DFT results

With HISS+SOC, we obtain for PbCaSr2Te4 in #10 a calculated smallest direct gap of 2.378 eV. Calculations on Al2Pd2VTa in #115 with LDA (remark: doubtful: the gap is so narrow that the bands may be crossed or inverted) yield a calculated smallest direct gap of 0.040 eV.